First-principles data

| Formula | Space group | System | Functional | Result |
|---|---|---|---|---|
| rhombohedral NbLiO₃ | R3c | - | the Bethe-Salpeter equation (on r2SCAN's bands) | BSE binding energy of the lowest singlet exciton 0.822 eV; E(first bright exciton) − E(S_1) 138 meV; first bright exciton's total oscillator strength 0.19 per nm³; oscillator strength of the first bright exciton along its strongest polarization direction 0.3 per nm³; exciton singlet–triplet splitting 266.2 meV |
| GaNaOSe | P6₃/m | - | the Bethe-Salpeter equation (on r2SCAN's bands) | BSE binding energy of the lowest singlet exciton 0.581 eV; E(first bright exciton) − E(S_1) 0.000 meV; energy spacing from the lowest singlet exciton (S_1) to the first nondark one 0.000 meV; first bright exciton's total oscillator strength 2.96 per nm³; oscillator strength of the first bright exciton along its strongest polarization direction 8.9 per nm³; exciton singlet–triplet splitting 111.1 meV |
| (NF3)(BrF5) | Cm | gap: G0W0 | the Bethe-Salpeter equation (on r2SCAN's bands) | BSE binding energy of the lowest singlet exciton 3.431 eV; E(first bright exciton) − E(S_1) 0.000 meV; first bright exciton's total oscillator strength 0.16 per nm³; oscillator strength of the first bright exciton along its strongest polarization direction 0.5 per nm³; exciton singlet–triplet splitting 773.9 meV |
| NaK₂BAs₂ | Immm | - | the Bethe-Salpeter equation (on r2SCAN's bands) | BSE binding energy of the lowest singlet exciton 0.673 eV; E(first bright exciton) − E(S_1) 439 meV; first bright exciton's total oscillator strength 0.19 per nm³; exciton singlet–triplet splitting 101.2 meV |
| grossite Al₄CaO₇ | - | gap: G0W0 | the Bethe-Salpeter equation (on r2SCAN's bands) | BSE binding energy of the lowest singlet exciton 0.696 eV; E(first bright exciton) − E(S_1) 0.000 meV; energy spacing from the lowest singlet exciton (S_1) to the first nondark one 0.000 meV; first bright exciton's total oscillator strength 0.35 per nm³; oscillator strength of the first bright exciton along its strongest polarization direction 1.0 per nm³; exciton singlet–triplet splitting 52.4 meV |
| Ba2PdThO6 | Fm-3m | - | the Bethe-Salpeter equation (on r2SCAN's bands) | BSE binding energy of the lowest singlet exciton 0.825 eV; exciton singlet–triplet splitting 372.4 meV |
| RbNb3O8 | Cmcm | - | the Bethe-Salpeter equation (on r2SCAN's bands) | BSE binding energy of the lowest singlet exciton 0.894 eV; E(first bright exciton) − E(S_1) 323 meV; energy spacing from the lowest singlet exciton (S_1) to the first nondark one 159 meV; first bright exciton's total oscillator strength 1.38 per nm³; oscillator strength of the first bright exciton along its strongest polarization direction 4.2 per nm³; exciton singlet–triplet splitting 32.4 meV |
| AlGaCl₄ | Pnna | - | the Bethe-Salpeter equation (on r2SCAN's bands) | BSE binding energy of the lowest singlet exciton 1.221 eV; E(first bright exciton) − E(S_1) 19 meV; energy spacing from the lowest singlet exciton (S_1) to the first nondark one 19 meV; first bright exciton's total oscillator strength 3.87 per nm³; oscillator strength of the first bright exciton along its strongest polarization direction 11.6 per nm³; exciton singlet–triplet splitting 1309.4 meV |
| ZnWO4 | P2/c | - | the Bethe-Salpeter equation (on r2SCAN's bands) | BSE binding energy of the lowest singlet exciton 0.498 eV; E(first bright exciton) − E(S_1) 0.000 meV; energy spacing from the lowest singlet exciton (S_1) to the first nondark one 0.000 meV; first bright exciton's total oscillator strength 0.51 per nm³; oscillator strength of the first bright exciton along its strongest polarization direction 1.5 per nm³; exciton singlet–triplet splitting 177.9 meV |
| SnBa₂BrF₅ | P4mm | - | the Bethe-Salpeter equation (on r2SCAN's bands) | BSE binding energy of the lowest singlet exciton 1.336 eV; E(first bright exciton) − E(S_1) 0.000 meV; first bright exciton's total oscillator strength 7.87 per nm³; oscillator strength of the first bright exciton along its strongest polarization direction 11.8 per nm³; exciton singlet–triplet splitting 995.0 meV |
| ZnC₈N₆ | Pmna | - | the Bethe-Salpeter equation (on r2SCAN's bands) | BSE binding energy of the lowest singlet exciton 2.035 eV; energy spacing from the lowest singlet exciton (S_1) to the first nondark one 1324 meV; exciton singlet–triplet splitting 210.9 meV |
| TiHgCs₂F₆ | Fm3̄m | - | the Bethe-Salpeter equation (on r2SCAN's bands) | BSE binding energy of the lowest singlet exciton 1.233 eV; exciton singlet–triplet splitting 48.2 meV |
| GaAl11O17 | P63/mmc | gap: G0W0 | the Bethe-Salpeter equation (on r2SCAN's bands) | BSE binding energy of the lowest singlet exciton 1.296 eV; energy spacing from the lowest singlet exciton (S_1) to the first nondark one 0.000 meV; exciton singlet–triplet splitting 1579.7 meV |
| KLuMgS3 | Cmcm | - | the Bethe-Salpeter equation (on r2SCAN's bands) | BSE binding energy of the lowest singlet exciton 0.537 eV; E(first bright exciton) − E(S_1) 0.000 meV; energy spacing from the lowest singlet exciton (S_1) to the first nondark one 0.000 meV; first bright exciton's total oscillator strength 1.52 per nm³; oscillator strength of the first bright exciton along its strongest polarization direction 4.6 per nm³; exciton singlet–triplet splitting 143.7 meV |
| MgWO4 | C2/m | gap: G0W0 | the Bethe-Salpeter equation (on r2SCAN's bands) | BSE binding energy of the lowest singlet exciton 2.240 eV; E(first bright exciton) − E(S_1) 555 meV; energy spacing from the lowest singlet exciton (S_1) to the first nondark one 184 meV; first bright exciton's total oscillator strength 0.19 per nm³; oscillator strength of the first bright exciton along its strongest polarization direction 0.6 per nm³; exciton singlet–triplet splitting 572.2 meV |
| CeNF | P4/nmm | - | the Bethe-Salpeter equation (on r2SCAN's bands) | BSE binding energy of the lowest singlet exciton 0.437 eV; E(first bright exciton) − E(S_1) 0.000 meV; first bright exciton's total oscillator strength 1.70 per nm³; oscillator strength of the first bright exciton along its strongest polarization direction 2.5 per nm³; exciton singlet–triplet splitting 75.3 meV |